With TASK, we obtain for MgLu₂O₄ [I4/mmm, no. 139] an average electron effective mass of 0.50 m_e.

With DFT (LDA), we obtain for Y₂ScAlO₆ [P-6m2, no. 187] an average electron effective mass of 0.85 m_e.

With DFT-PBEsol, we obtain for ordered Cd₀.₂₅Hg₀.₂₅Zn₀.₅S [Cm, no. 8] an average electron effective mass of 0.10 m_e.

Calculations on InGa₃Al₂Sb₆ [P3m1, no. 156] with DFT (r2SCAN) (remark: doubtful: the gap is so narrow that the bands may be inverted) yield an average electron effective mass of 0.07 m_e.

With DFT (LDA), we obtain for an ultrathin sheet of plumbous oxide (PbO) an average electron effective mass of 0.34 m_e.

With DFT-PBE, we obtain for Ag₂PbGeSe₄ [I-4, no. 82] (ε_[110] = +2%, uniaxial) (remark: doubtful) an average electron effective mass of 0.44 m_e.

Experiment gives unstrained AlSb (F-43m) an electron mass of 0.3 m_e (approximate). Calculations on wurtzite AlSb [P63mc] (+2.25% biaxial strain in the (0001) plane) with PBE+D3 yield an average electron effective mass of 0.15 m_e.

With DFT-PBEsol, we obtain for ordered YIn₀.₅Ga₀.₅O₃ [P-6m2, no. 187] an average electron effective mass of 0.37 m_e.

Calculations on GeSi₂N₄ [P2₁/m, no. 11] with GFN1-xTB (tight binding) yield an average electron effective mass of 0.98 m_e.

With DFT-PBE, we obtain for an ultrathin sheet of GeBiSbTe₄ an average electron effective mass of 0.11 m_e.

With GLLB-SC, we obtain for a sheet of Mo2S3Se (+2% biaxial strain in its plane) an average electron effective mass of 0.41 m_e.

Calculations on LaTiNO₂ [Pmma, no. 51] (at 10 GPa) with DFT-PBE (remark: doubtful: the result may have an error that comes from the set-up or the analysis) yield an average electron effective mass of 0.53 m_e.

Calculations on WMoS2Se2 [P-6m2] (-0.5% uniaxial strain along [1-100]) with DFT-PBE yield an average electron effective mass of 0.64 m_e.

With DFT-PBE, we obtain for lead(II) zirconate (PbZrO₃) [Pm-3m, no. 221] (keeping the PbTiO₃ lattice) an average electron effective mass of 0.26 m_e.

With GLLB-SC, we obtain for ordered Sn₁.₅Ge₁.₅N₄ [C2, no. 5] (ε_[100] = +0.5%, uniaxial) an average electron effective mass of 0.16 m_e.

Calculations on an ultrathin sheet of Bi₂GaSbTe₆ with DFT-PBE yield an average electron effective mass of 0.14 m_e.

Calculations on ordered Na₀.₂₅Li₀.₇₅H [Pmmm, no. 47] (biaxially strained by -0.75% in the (100) plane) with mBJ yield an average electron effective mass of 0.54 m_e.

With PBE+D3, we obtain for MgCdZn2O4 [R3m] an average electron effective mass of 0.17 m_e.

With DFT-PBEsol, we obtain for RbLaTa2O7 [P4/mmm] an average electron effective mass of 0.50 m_e.

With DFT-PBE, we obtain for HfGe₄SiN₈ [C2/m, no. 12] (ε_[001] = -1.5%, uniaxial) an average electron effective mass of 0.23 m_e.

Calculations on ordered HfSn₀.₅Ge₀.₅O₄ [Cm, no. 8] with DFT (r2SCAN) yield an average electron effective mass of 0.47 m_e.

With WC, we obtain for KScHg₂F₈ [Cm, no. 8] an average electron effective mass of 0.80 m_e.

Calculations on silver(I) perrhenate (AgReO₄) [I4₁/a, no. 88] with DFT-PBE yield an average electron effective mass of 0.99 m_e.

Calculations on an ultrathin sheet of ordered In₀.₅Ga₀.₅Se with rSCAN yield an average electron effective mass of 0.17 m_e.

With r²SCAN+D3(BJ), we obtain for ordered GaTe₀.₅Se₀.₂₅S₀.₂₅ [P3m1, no. 156] an average electron effective mass of 0.13 m_e.

Calculations on rock salt magnesium selenide with DFT-PBEsol yield an average electron effective mass of 0.28 m_e.

With revPBE, we obtain for Li₂VNbO₆ [R3, no. 146] (remark: doubtful) an average electron effective mass of 2.43 m_e.

Calculations on GaBNP [P-6m2, no. 187] (biaxially strained by +1% in the (0001) plane) with r²SCAN+rVV10 yield an average electron effective mass of 0.26 m_e.

With DFT-PBEsol, we obtain for Pb₂HfSnO₆ [P4/mmm, no. 123] an average electron effective mass of 0.28 m_e.

With rev-vdW-DF2, we obtain for ZnSn₂GeO₄ [Cm, no. 8] (at 2 GPa) an average electron effective mass of 1.13 m_e.

With GLLB-SC, we obtain for Cd₂ZnI₆ [P-3m1, no. 164] an average electron effective mass of 0.44 m_e.

Calculations on BiOBr [Pnma] (+2.25% biaxial strain in the (001) plane, other dimensions held) with DFT (r2SCAN) yield an average electron effective mass of 0.62 m_e.